{"compound": "polar orthorhombic (Pca21) ZrO2 with Gd on 6.25% of the cation sites and compensating vacancies on 1.56% of the O sites", "system": "(001) film at -3% biaxial strain, one quasi-random Zr30Gd2O63 cell, uniform polarization reversal with oxygen crossing the cation planes, through Pbcm", "method": "r²SCAN", "remark": "not checked against measurements", "ΔEsw (switching barrier) [meV per formula unit]": 119.1, "energy of the switched state referenced to the as-built state, dopants staying on the same sites [meV per formula unit]": 18.6, "half of the polarisation reversal 2P_s along the c-axis [μC/cm2]": 68.9}
{"compound": "Sn4Li5Na2", "space_group": "R-3m, rhombohedral", "system": "structure optimized with r2SCAN", "method": "HSE06 + Boltzmann transport with a constant mean free path", "remark": "the same calculation in r2SCAN missed its lab check; so anisotropic that a polycrystal's value can lie far from the mean; numerically unsure, as it hardly conducts in one direction", "effective carrier density derived from the magnitude of the averaged Hall coefficient at 295 K [×10²² cm⁻³]": 1.68}
{"compound": "AlH2(N(CH3)3)* decomposition to AlH2* and N(CH3)3* over Cu(111)", "method": "rev-vdW-DF2", "breaking Al-N bond distance at the TS [Å]": 3.48, "ν_imag of the transition state (magnitude, slab frozen) [1/cm]": 57, "q_ads(TS), net Bader charge [e]": 0.62, "zero-point energy contribution to the forward activation barrier [eV]": -0.07}
{"compound": "AlN(0001), with NH2 on three in four of the top Al atoms and NH3 on the rest", "system": "(2,4-dimethylpentadienyl)(ethylcyclopentadienyl)ruthenium adsorbed, 1.00 nm² cell", "method": "r²SCAN+rVV10", "remark": "crowded by its periodic images; the polar slab has an unscreened field", "μ_cell(after adsorption) − μ_cell(before adsorption), positive for the positive end outward [e Å]": 0.12, "ΔZPE for adsorption [eV]": 0.01, "entropy of adsorption in the harmonic approximation at 250 °C and 1 bar [J/(mol K)]": -188}
{"compound": "the reaction CFCO* → CF* + CO* on Ru(0001)", "method": "RPBE//rev-vdW-DF2", "activation barrier relative to the adsorbed reactant [eV]": 0.18}
{"compound": "BH3* + F* → BH2* + HF* step on the (211) surface of Ir", "method": "optB88-vdW//rev-vdW-DF2", "remark": "not checked against measurements", "reaction energy with each species adsorbed separately [eV]": 0.11}
{"compound": "isolated Cr atom on substrate-free 1H-NbS2 single layer with a through-thickness S divacancy, one S atom missing from each face at the same lateral site", "system": "at the first-order saddle point of the penetration path", "method": "rev-vdW-DF2", "deformation energy of the sheet [eV]": 1.99}
{"compound": "cuprostibite (Cu2Sb)", "system": "Fuchs–Sondheimer p = 0, no grain-boundary scattering, averaged over orientations", "method": "RPBE + a Boltzmann size-effect model", "remark": "not checked against measurements; its bulk resistivity comes from a calculation that missed its lab check", "square-wire resistivity at 295 K and 5 nm linewidth [micro-ohm cm]": 34.7, "square-wire resistivity at 295 K and 10 nm linewidth [micro-ohm cm]": 23.3, "square-wire resistivity at 295 K and 20 nm linewidth [micro-ohm cm]": 17.5, "square-wire resistivity at 295 K and 50 nm linewidth [micro-ohm cm]": 14.2}
{"compound": "Os", "space_group": "P63/mmc, hexagonal", "system": "shear displacement of 1/3[-12-10] across the (10-10) slip plane, 2% biaxial tensile strain in the plane", "method": "r²SCAN", "remark": "not checked against measurements", "unstable stacking fault energy γ_usf with relaxation only normal to the slip plane [mJ/m²]": 1708, "position of the unstable stacking fault as a fraction of the slip vector (normal relaxation only)": 0.44, "ideal shear strength (atoms relaxed only normal to the slip plane) [GPa]": 24.40}
{"compound": "amorphous InGaZnO4", "system": "O atom (bonded to 1 In, 1 Ga and 2 Zn; 3.90 Å from the defect) at interstitial H (charge -1; as H on metal; nearest metals Zn at 1.7 Å, Zn at 1.8 Å, Ga at 3.0 Å, Ga at 3.0 Å and Zn at 3.2 Å)", "method": "HSE06 on r²SCAN geometries", "remark": "such values missed their lab check; a learned potential made the glass; usually not the lowest form at this charge; the sign means little, as η is near 1", "¹⁷O quadrupole coupling C_Q (eQV_zz/h) [MHz]": -1.53}
{"compound": "a-InGaZnO (In:Ga:Zn = 2:2:1)", "system": "O atom (bonded to 2 In, 1 Ga and 1 Zn; 2.98 Å from the defect) at interstitial H (charge -1; as a hydroxyl; nearest metals Ga at 2.3 Å, In at 2.6 Å, In at 2.7 Å, Ga at 2.7 Å and In at 2.9 Å)", "method": "r²SCAN", "remark": "not checked against measurements; a learned potential made the glass; the structure isn't a minimum in HSE06; metals trap two of the electrons, and in HSE06 such forms are almost never as stable as charge +1; without the cell's charged background, about 0.2 eV higher per unit of positive charge; with the core hole its sign may differ", "O 1s binding energy shift in the initial-state approximation, relative to the O mean in the pristine film [eV]": 0.10, "initial-state oxygen 1s core-electron binding energy minus that of the same atom without the defect [eV]": 0.01}
{"compound": "ScAl3", "space_group": "Pm-3m, cubic", "system": "randomly distributed H interstitials, concentration of 12.0 per 100 lattice sites, starting from the MLIP-selected site", "method": "PBEsol", "remark": "the interstitials may not be on their most stable site", "DOS at EF [states/(eV atom)]": 0.34}
{"compound": "Mo(CO)6/m-HfO2(-111), hydroxylated (terminal OH: 2.3 nm⁻², bridging OH: 2.3 nm⁻², H2O: 2.3 nm⁻²)", "system": "not dissociated, surface concentration 0.76E14 cm-2", "method": "RPA@PBEsol//r²SCAN+rVV10", "remark": "not checked against measurements", "adsorption energy E_ads (negative = exothermic) [eV]": -0.51}
{"compound": "gas-phase dissociative electron attachment e⁻ + HfF2(NMe2) → HfF(NMe2) + F⁻", "method": "ωB97M-V//ωB97X-D3(BJ)", "remark": "not checked against measurements", "thermodynamic threshold energy at 0 K [eV]": 3.35}
{"compound": "polar orthorhombic (Pca21) Hf0.5Zr0.5O2 with Sr on 9.38% of the cation sites and compensating vacancies on 4.69% of the O sites", "system": "fully relaxed Zr15Hf14Sr3O61 supercell, one special quasi-random structure", "method": "r²SCAN+rVV10", "remark": "not checked against measurements", "arithmetic mean of the Voigt and Reuss bulk moduli [GPa]": 194, "modulus of rigidity (Hill average) [GPa]": 83}
{"compound": "gaseous SeOBr⁻", "system": "triplet, anion of: bromooxoselenium", "method": "ωB97M-V//ωB97X-D3(BJ)", "remark": "a ground state's spin is unsure", "singlet–triplet electronic energy gap (ES − ET) [eV]": 0.11}